DFT-PBE predicts that ordered Mg0.5Zn2.5As2 (P-42m) has a lattice constant a of 6.020 Å, a lattice constant c of 5.939 Å, a density of 5.022 g/cm³ and a mean distance to the nearest neighbour of 2.575 Å.
rVV10 gives Co1 Cu1 H4 O4 (P-1) (ε_[100] = +1.6%, uniaxial) a lattice constant a of 3.355 Å, a lattice constant b of 4.588 Å, a lattice constant c of 5.466 Å, a density of 3.797 g/cm³, a mean distance to the nearest neighbour of 1.187 Å and a shortest distance from Cu to its first shell of neighbours of 1.998 Å.
DFT-PBE gives PtNiCu6 (P4/mmm) a lattice constant a of 3.682 Å, a lattice constant c of 7.277 Å, a density of 10.69 g/cm³, a mean distance to the nearest neighbour of 2.552 Å, a shortest distance from Cu to its first shell of neighbours of 2.535 Å and a longest distance from Cu to its first shell of neighbours of 2.642 Å.
DFT-PBE predicts that ordered InSb0.5As0.5 (Pmm2) has a lattice constant a of 4.526 Å, a lattice constant b of 4.526 Å, a lattice constant c of 19.13 Å, a density of 5.419 g/cm³ and a mean distance to the nearest neighbour of 2.749 Å.
DFT (LDA) predicts that TiTaAl6 (Cmmm) (-1.5% biaxial strain in the (001) plane) has a lattice constant a of 5.274 Å, a lattice constant b of 8.361 Å, a lattice constant c of 5.378 Å, a density of 5.472 g/cm³, a mean distance to the nearest neighbour of 2.637 Å and a shortest distance from Ta to its first shell of neighbours of 2.637 Å.
DFT-r2SCAN predicts that ordered W0.5Mo0.5O3 (P4/mmm) (2.5 GPa) has a lattice constant a of 3.788 Å, a lattice constant c of 7.576 Å, a density of 5.739 g/cm³ and a mean distance to the nearest neighbour of 1.892 Å.
rev-vdW-DF2 predicts that Pt4S3Se4Te (Pm) has a lattice constant a of 7.341 Å, a lattice constant b of 3.681 Å, a lattice constant c of 9.555 Å, a density of 8.493 g/cm³, a mean distance to the nearest neighbour of 2.388 Å and a β of the conventional cell of 91.50 °.
DFT-PBEsol predicts that Co1 Mn1 Ni2 (Pmmm) (ε_[100] = -0.8%, uniaxial) has a lattice constant a of 2.442 Å, a lattice constant b of 3.521 Å, a lattice constant c of 4.937 Å, a density of 9.047 g/cm³, a mean distance to the nearest neighbour of 2.428 Å and a shortest distance from Ni to its first shell of neighbours of 2.415 Å.
rev-vdW-DF2 predicts that PdMoTe4 (P-3m1) (at 1 GPa) has a lattice constant a of 3.821 Å, a lattice constant c of 11.78 Å, a density of 7.948 g/cm³, a mean distance to the nearest neighbour of 2.720 Å, a shortest distance from Mo to its first shell of neighbours of 2.771 Å and a longest distance from Mo to its first shell of neighbours of 2.771 Å.
DFT-PBE predicts that Nb1 O8 Ti2 V1 (C2/m) has a lattice constant a of 9.376 Å, a lattice constant b of 5.961 Å, a lattice constant c of 4.690 Å, a density of 4.657 g/cm³, a mean distance to the nearest neighbour of 1.979 Å and a β of the conventional cell of 90.61 °.
DFT-PBEsol predicts that Ge2 La1 Ni2 (I4/mmm) (ε_[001] = +1%, uniaxial) has a lattice constant a of 4.140 Å, a lattice constant c of 9.883 Å, a density of 7.872 g/cm³, a mean distance to the nearest neighbour of 2.534 Å, a shortest distance from Ni to its first shell of neighbours of 2.363 Å and a longest distance from Ni to its first shell of neighbours of 2.363 Å. Measurements on unstrained Ge2 La1 Ni2 (CeAl2Ga2 type, I4/mmm) find a = 4.187, c = 9.918 Å.
DFT-r2SCAN predicts that C1 Ge3 (P2/m) has a lattice constant a of 6.009 Å, a lattice constant b of 3.615 Å, a lattice constant c of 6.460 Å, a density of 5.442 g/cm³, a mean distance to the nearest neighbour of 2.019 Å and a β of the conventional cell of 90.59 °.
DFT-PBEsol predicts that K1 La1 O6 Ti2 (Amm2) ((001) biaxial strain, ε = +1%) has a lattice constant a of 7.879 Å, a lattice constant b of 5.550 Å, a lattice constant c of 5.459 Å, a density of 5.144 g/cm³, a mean distance to the nearest neighbour of 2.085 Å and a shortest distance from O to its first shell of neighbours of 1.917 Å.
DFT-PBEsol gives Li4 P4 Si1 Sn1 (Amm2) (6 GPa) a lattice constant a of 9.848 Å, a lattice constant b of 3.111 Å, a lattice constant c of 10.54 Å, a density of 3.071 g/cm³, a mean distance to the nearest neighbour of 2.339 Å and a shortest distance from Li to its first shell of neighbours of 2.307 Å.
DFT-PBE predicts that Ga1 In1 O3 (R-3) ((0001) biaxial strain, ε = +1.2%) has a lattice constant a of 5.369 Å, a lattice constant c of 14.17 Å, a density of 6.548 g/cm³, a mean distance to the nearest neighbour of 2.026 Å, a shortest distance from In to its first shell of neighbours of 2.146 Å and a longest distance from In to its first shell of neighbours of 2.312 Å.
DFT-PBEsol predicts that O3 Si1 Zn1 (Cm) has a lattice constant a of 11.96 Å, a lattice constant b of 2.819 Å, a lattice constant c of 6.193 Å, a density of 4.709 g/cm³, a mean distance to the nearest neighbour of 1.747 Å and a β of the conventional cell of 107.2 °. As measured, O3 Si1 Zn1 (ilmenite, R-3) has a density of 5.253 g/cm³ (X-ray density, powder X-ray diffraction).
DFT-PBE gives CaCdSbI (Pmm2) (at 1 GPa) a lattice constant a of 4.959 Å, a lattice constant b of 5.403 Å, a lattice constant c of 6.274 Å, a density of 3.962 g/cm³, a mean distance to the nearest neighbour of 2.897 Å and a mean distance from the Sb site to its 4 nearest neighbours of 2.891 Å.
DFT-PBE predicts that Al2 Mg3 N4 (C2/c) ((100) biaxial strain, ε = +2%) has a lattice constant a of 9.776 Å, a lattice constant b of 7.406 Å, a lattice constant c of 5.591 Å, a density of 3.001 g/cm³, a mean distance to the nearest neighbour of 2.009 Å and a shortest distance from Al to its first shell of neighbours of 1.891 Å. As measured, unstrained Al2 Mg3 N4 (hexagonal) has a density of 3.05 g/cm³.
PBE+D3(BJ) predicts that Sn1 Te4 Ti1 (P2/m) (4 GPa) has a lattice constant a of 5.961 Å, a lattice constant b of 3.718 Å, a lattice constant c of 7.152 Å, a density of 7.104 g/cm³, a mean distance to the nearest neighbour of 2.761 Å and a mean distance from the Te site to its 3 nearest neighbours of 2.831 Å.
DFT-PBE gives Al2 As4 B1 Ga1 (Cm) (1 GPa) a lattice constant a of 27.00 Å, a lattice constant b of 3.786 Å, a lattice constant c of 6.667 Å, a density of 4.238 g/cm³, a mean distance to the nearest neighbour of 2.308 Å and a shortest distance from Ga to its first shell of neighbours of 2.398 Å.
DFT-r2SCAN predicts that MgLaScO4 (I4mm) has a lattice constant a of 3.809 Å, a lattice constant c of 11.83 Å, a density of 5.266 g/cm³ and a mean distance to the nearest neighbour of 1.981 Å.
DFT-r2SCAN predicts that ordered Hf0.5Ti0.5O2 (Cm) has a lattice constant a of 12.77 Å, a lattice constant b of 3.866 Å, a lattice constant c of 6.761 Å, a density of 6.050 g/cm³, a mean distance to the nearest neighbour of 1.907 Å and a β of the conventional cell of 107.2 °. Experimentally, Hf0.5Ti0.5O2 (Pbcn) has a density of 7.21 g/cm³.
DFT-PBE gives Li2 Nb1 O6 Ta1 (C2) ((001) biaxial strain, ε = +0.75%) a lattice constant a of 5.136 Å, a lattice constant b of 9.796 Å, a lattice constant c of 5.155 Å, a density of 4.985 g/cm³, a mean distance to the nearest neighbour of 1.982 Å and a shortest distance from Ta to its first shell of neighbours of 1.967 Å.
rev-vdW-DF2 gives ordered Si2.5Sn0.5C2 (R3m) (3 GPa) a lattice constant a of 3.062 Å, a lattice constant c of 48.18 Å, a density of 3.912 g/cm³, a mean distance to the nearest neighbour of 1.907 Å, a shortest distance from Sn to its first shell of neighbours of 2.256 Å and a longest distance from Sn to its first shell of neighbours of 2.256 Å.